DFT results

Calculations on Ba2Ac3As4 in P-3m1 with r2SCAN yield a formation enthalpy of -1.55 eV/atom.
Calculations on CuZnBeBS4 in I-4 (without spin polarization) with PBE yield a formation enthalpy of -0.64 eV/atom.